Calculated properties

rhombohedral Lu2PdZnO6 (R-3, no. 148)
functional: MACE-MPA-0 (machine-learned potential)
ΔHf: -2.31 eV/atom

monoclinic Ta3Nb3As3Sb2P (C2, no. 5)
functional: HISS
theoretical band gap Eg: 0.00 eV